Computed values

r2SCAN predicts that NiTa4Ge (P4/mcc, No. 124) has an electronic DOS at the Fermi energy of 0.65 per eV per atom.
r2SCAN gives Ta4MoC4 (I4/m) an electronic DOS at the Fermi energy of 0.24 per eV per atom.
r2SCAN gives MgCuAgAu (P4/nmm) an electronic DOS at the Fermi energy of 0.27 per eV per atom.
r2SCAN predicts that W2Y2Ge2C (C2/m, No. 12) has an electronic DOS at the Fermi energy of 0.25 per eV per atom.
r2SCAN gives Ga2Mg3 (R-3c, No. 167) an electronic DOS at the Fermi energy of 0.35 per eV per atom.
r2SCAN predicts that Sn4ZnRh2 (R-3m, No. 166) has an electronic DOS at the Fermi energy of 0.37 per eV per atom.
r2SCAN predicts that Ti4Ga2CN (P-3m1) has an electronic DOS at the Fermi energy of 0.44 per eV per atom.
r2SCAN gives In2Au3Li3 (R3m, No. 160) an electronic DOS at the Fermi energy of 0.27 per eV per atom.
r2SCAN predicts that AgCu4Mg5 (P4/mmm, No. 123) has an electronic DOS at the Fermi energy of 0.27 per eV per atom.
r2SCAN gives La2Mo2C3 (P21/c) an electronic DOS at the Fermi energy of 0.41 per eV per atom.
r2SCAN gives LaIrSi (P63/mmc) an electronic DOS at the Fermi energy of 0.74 per eV per atom.
r2SCAN gives Pt4CrCa2Ge3 (P-4m2, No. 115) an electronic DOS at the Fermi energy of 0.48 per eV per atom.
r2SCAN predicts that GaCr4W (F-43m, No. 216) has an electronic DOS at the Fermi energy of 0.54 per eV per atom.
r2SCAN gives GaZn3Sr2 (Fmmm, No. 69) an electronic DOS at the Fermi energy of 0.64 per eV per atom.
r2SCAN predicts that Zn3Cu2Ir2 (P-1, No. 2) has an electronic DOS at the Fermi energy of 0.45 per eV per atom.
r2SCAN gives Al2Li3 (R-3m, No. 166) an electronic DOS at the Fermi energy of 0.19 per eV per atom.
r2SCAN gives Al17Mo4 (C2/c, No. 15) an electronic DOS at the Fermi energy of 0.24 per eV per atom.
r2SCAN gives Au6Zr2Mg (C2/m, No. 12) an electronic DOS at the Fermi energy of 0.38 per eV per atom.
r2SCAN gives Ag2BiSbSe4 (I-4m2) an electronic DOS at the Fermi energy of 0.079 per eV per atom.
r2SCAN gives Rh7Ni2Sr3 (R-3m, No. 166) an electronic DOS at the Fermi energy of 0.84 per eV per atom.
r2SCAN predicts that SnPtGe (F-43m, No. 216) has an electronic DOS at the Fermi energy of 0.33 per eV per atom.
r2SCAN predicts that ZnNiTb (P-62m, No. 189) has an electronic DOS at the Fermi energy of 0.69 per eV per atom.
r2SCAN predicts that In5CuSr (P4/mmm, No. 123) has an electronic DOS at the Fermi energy of 0.46 per eV per atom.
r2SCAN gives TaFe2Pt (I-4m2) an electronic DOS at the Fermi energy of 0.66 per eV per atom.